orthorhombic ZrP2S6 (Fdd2), biaxially strained by +1.2% in the (100) plane
functional: PBEsol
maximum distance from Zr to its first-shell neighbors: 2.569 Å
out-of-plane strain ε⊥ for the (100) orientation: -1.234 %

orthorhombic ordered Hf0.25Zr0.75O2 (Amm2)
functional: r2SCAN
maximum distance from Zr to its first-shell neighbors: 2.078 Å